First-principles data

Q: What does r2SCAN+rVV10 give for the (010) facet of Ba₃MgTl (Cmcm)?
A: The surface energy is 0.31 J/m².

Task: estimate the r2SCANh result for Mg₁₅HgW₈O₄₀ (Cm).
Answer: volume 12.1 Å³ per atom

Q: What does r2SCAN+U give for the (201) facet of LiFeO₂ (lithium iron dioxide) (P4₁2₁2)?
A: The surface energy is 1.22 J/m².

Task: estimate the RPA, on RPBE's structures result for the (112) facet of Y₂B₄C (Immm) (sites: 1).
Answer: adsorption energy of O in the RPA -2.64 eV

Q: What does r2SCAN+U give for Na₂CrO₄ (sodium chromate(VI)) (Cmcm)?
A: The bulk modulus is 45 GPa.

Q: What does r2SCAN give for Al₃₁ReO₄₈ (R3)?
A: The shear modulus is 147 GPa and the Young's modulus is 370 GPa.

Q: What does r2SCAN+rVV10 give for the (110) surface of GdRhTe (Pnma)?
A: The surface energy is 1.06 J/m².

Task: estimate the r2SCAN+rVV10 result for the (0001) facet of Tl₂S₃ (dithallium trisulfide) (R-3m).
Answer: surface energy 0.18 J/m²

Task: estimate the the study of doping limits (r2SCAN, against HSE06's band edges) result for SrCa4O5 (C2/m).
Answer: n-type doping limit below the conduction-band bottom 0.02 eV and p-type doping limit above the valence-band top 0.07 eV

Q: What does r2SCAN give for SrCa₂F₆ (I4/mmm)?
A: The volume is 14.3 Å³ per atom.

Task: estimate the r2SCAN result for the (111) surface of LiCu2 (Fd-3m).
Answer: adsorption energy of whole H2O in r2SCAN -0.75 eV

Q: What does r2SCAN+D4 give for TmBi₂O₄I (P4/mmm)?
A: The bulk modulus is 78 GPa.

Q: What does HSE06 give for Pb₈Ti₇ReO₂₄ (Pm-3m)?
A: The largest atomic moment is 1.33 μB and the magnetisation is 0.00 T.

Q: What does rev-vdW-DF2 give for Nb3SeI3Br4 (P3m1)?
A: The net moment is 0.00 μB per atom.

Q: What does HSE06 give for SrWO4 (P4/nbm)?
A: The calculated least direct gap is 5.36 eV.

Task: estimate the r2SCAN+rVV10 result for Ge₃TeSe₂ (P-3m1).
Answer: shear modulus 20 GPa and Young's modulus 49 GPa